First-principles data

crystal & symmetry & case & theory & result & expt. \\
\hline
SnSSe & - & freestanding sheet, on the lattice of WSSe & MACE-MPA-0 (machine-learned potential) & lowest optical phonon at the zone centre (negative if imaginary) 21.11 cm⁻¹ & - \\
YAl2 & Fd-3m & +1% biaxial strain in the (001) plane, other dimensions held & PBE & lowest optical phonon at the zone centre (negative if imaginary) 150.2 cm⁻¹ & - \\
SiSn & Pmma & -3% uniaxial strain along [010] & GFN1-xTB (tight binding) & lowest optical phonon at the zone centre (negative if imaginary) 10.17 cm⁻¹ & - \\
TaWAs$_{2}$ & #25 & -1.2% biaxial strain in the (100) plane & PBEsol & lowest optical phonon at the zone centre (negative if imaginary) 73.94 cm⁻¹ & - \\
FeAuSi2 & Pmn21 & - & PET-OMat-S (machine-learned potential) & lowest optical phonon at the zone centre (negative if imaginary) 65.53 cm⁻¹ & - \\
Pb$_{2}$Bi$_{2}$Te$_{5}$ & #164 & - & LDA & lowest optical phonon at the zone centre (negative if imaginary) 29.01 cm⁻¹ & - \\
cubic strontium titanate & #221 & - & PBE & lowest optical phonon at the zone centre (negative if imaginary) -138.3 cm⁻¹; mean electronic relative permittivity 6.288 & electronic permittivity 5.2 (perovskite) \\
ordered AlP$_{0.5}$As$_{0.5}$ & #160 & +0.5% biaxial strain in the (0001) plane & PBEsol & lowest optical phonon at the zone centre (negative if imaginary) 85.71 cm⁻¹; mean electronic relative permittivity 8.929 & - \\
Cs2WBr3I3 & R3m & - & SevenNet-l3i5 (machine-learned potential) & lowest optical phonon at the zone centre (negative if imaginary) 22.84 cm⁻¹ & - \\
HfSiS & #129 & - & PET-MAD-S 1.6 (machine-learned potential) & lowest optical phonon at the zone centre (negative if imaginary) 102.5 cm⁻¹ & - \\
half-Heusler hafnium nickel tin & - & -3% uniaxial strain along [111] & PBE & lowest optical phonon at the zone centre (negative if imaginary) 167.7 cm⁻¹ & - \\
IrPtGeSi & #6 & - & MACE-MPA-0 (machine-learned potential) & lowest optical phonon at the zone centre (negative if imaginary) 51.62 cm⁻¹ & - \\